DFT results

| formula | system | functional | remark | result |
|---|---|---|---|---|
| Si(100)-(2×1), with one H on each dimer atom | etch step (*Si)2(*SiH)SiH + HCl(g) → (*Si)2SiHCl + *SiH2 (HCl breaking the Si-Si dimer bond; doped with P; P in place of a subsurface Si, two bonds from the site), 1.18 nm² cell | rev-vdW-DF2//r2SCAN+rVV10 | not checked against measurements; a state is metallic, and so sensitive to the k-mesh | energy change on adsorption of the intact reactant (negative if bound) -0.15 eV |
| SiO2(101) (α-cristobalite, 4.9 F/nm²) | etch step (*O)SiF3 + HCl(g) → *OH + SiClF3(g) (HCl breaking the last Si-O back bond; once the site has reacted with 2 HF), 1.63 nm² cell | rev-vdW-DF2//r2SCAN+rVV10 | not checked against measurements | energy change on adsorption of the intact reactant (negative if bound) -0.27 eV; reaction energy ΔEr (free reactants → free products) 0.36 eV; energy of the separated products relative to the separated reactants for the best site found 0.28 eV; energy of the adsorbed products relative to the separated reactants 0.06 eV; desorption energy E_des of the volatile product 0.30 eV |